Simulation summary

DFT-HSE06 run on Ni5SnAs2 [Immm] finished: density of states within about 0.2 eV of the Fermi energy = 0.408 states/eV per atom